r2SCAN run on a-InGaZnO4 (cooled at 3 K/ps) with interstitial O, at a site where it rests at charge 0 as a peroxide ion, with O bonded to Ga at 1.89 Å, Zn at 2.01 Å, Ga at 2.27 Å, and O bonded to Ga at 1.96 Å, Zn at 2.26 Å, Fermi level at the conduction band minimum, against ½O2 (remark: a learned potential made the glass; not checked against measurements, and a related check on crystals missed; a single hole may be bound too weakly; one site in one model) finished: formation energy of the defect in the -1 charge state = 0.10 eV
HISS run on interstitial F in amorphous In-Ga oxide (In:Ga = 1:2), at a site where it rests at charge -1 as a fluoride ion, with F bonded to Ga at 1.87 Å, Fermi level at the conduction band minimum, against ½F2 (remark: a learned potential made the glass; not checked against measurements; one site in one model) finished: formation energy of the defect in the -1 charge state = -3.69 eV
optB88-vdW//rev-vdW-DF2 run on Co(CH3CH(CH2)NC(CH3)NCH(CH3)CH3) adsorbed on Al/Co-terminated CoAl(110) (remark: the same calculation in rev-vdW-DF2 missed its lab check; the program warned about an electronic state) finished: formation energy referenced to solid Co and gas-phase CH4, NH3 and H2 = 6.33 eV
HISS run on V_O near an interface of Hf0.5Zr0.5O2/SiO2/Si(001), 0.4 Å into the amorphous SiO2 from interface 3, the second interface of SiO2 with Hf0.5Zr0.5O2, at a site bonded to 1 Hf + 1 Si + 1 Zr, Fermi level at the VBM of Si, against O2 molecules (remark: one site in one model; not checked against measurements) finished: formation energy, charge state 0 = 5.92 eV
rev-vdW-DF2 run on Ir(CO)/Ir(111) adsorption system (remark: this method missed its lab check) finished: formation energy referenced to solid Ir and gas-phase CH4, H2O and H2 = 2.29 eV
optB88-vdW//rev-vdW-DF2 run on cyclo[C(C(C)(CH3))CHCC(C)CHCH] adsorbed on Ru(10-11) (remark: the same calculation in rev-vdW-DF2 missed its lab check) finished: formation energy w.r.t. CH4(g) + H2(g) = 8.84 eV
optB88-vdW//rev-vdW-DF2 run on SiBr2CH3 surface species on a NbSi2(10-12) slab with silicon termination (remark: the same calculation in rev-vdW-DF2 missed its lab check; some starts fell apart, so it may be short-lived) finished: formation energy referenced to gas-phase CH4, SiH4, HBr and H2 = -2.44 eV
optB88-vdW//rev-vdW-DF2 run on SiI3 surface species on a NiSi2(111) slab with silicon termination (remark: the same calculation in rev-vdW-DF2 missed its lab check; some starts fell apart, so it may be short-lived) finished: reaction energy to form it from the gases HI, SiH4 and H2 = -3.55 eV
RPBE//rev-vdW-DF2 run on AlHCl/Rh(111) adsorption system (remark: the same calculation in rev-vdW-DF2 missed its lab check; a bond is so stretched that an adsorbate may be little more than its pieces; some starts fell apart, so it may be short-lived) finished: ΔEf vs. Al(s) and HCl(g) = -2.85 eV
RPBE//rev-vdW-DF2 run on Co/Si-terminated CoSi(100) with adsorbed CH3N(CH2)CHCHNCH3 (remark: the same calculation in rev-vdW-DF2 missed its lab check) finished: reaction energy to form it from the gases CH4, NH3 and H2 = 7.02 eV
HSE06 run on O-site Cl dopant in amorphous InGaZnO (In/Ga/Zn = 1/2/1), on the oxygen site formerly bound to zinc at 1.99 Å, indium at 2.16 and 2.23 Å and gallium at 2.18 Å, Fermi energy at the conduction band edge, with respect to ½Cl2 and ½O2 (remark: a learned potential made the glass; not checked against measurements; one site in one model; includes a lasting rearrangement of the glass) finished: formation energy of the defect in the -1 charge state = 2.14 eV
RPBE//rev-vdW-DF2 run on CNH2 on tetragonal MoSi2(112) with Si termination (remark: the same calculation in rev-vdW-DF2 missed its lab check) finished: reaction energy to form it from the gases CH4, NH3 and H2 = 2.17 eV